Simulation summary

| Crystal | Symmetry | System | Theory | Calculated largest gap near E$_F$ [eV] | Calculated HOMO-LUMO energy gap ΔE$_{HL}$ [eV] | observed |
|---|---|---|---|---|---|---|
| hafnon (HfO$_4$Si) | - | $\mathrm{Si_{Hf}}^{0}$, 36 atoms/cell | HSE06@PBE | 5.103 | 5.103 | undoped HfO4Si (amorphous): band gap 6.0 eV |
| GaInN$_4$Sc$_2$ | P3m1, no. 156 | - | B3LYP | 2.903 | 2.903 | - |
| Br$_2$ClTl$_3$ | P$\bar{6}$m2, no. 187 | $\mathrm{Tl_{i}}^{0}$, -2.4% biaxial epitaxial strain on (0001) (ordered-phase indexing), 24-atom simulation cell | DFT (PBEsol) | 0.787 | 0.000 | - |
| Sb8Se5S7 | Pm | neutral H interstitial, 40-atom cell | r2SCAN meta-GGA | 1.150 | 0.000 | - |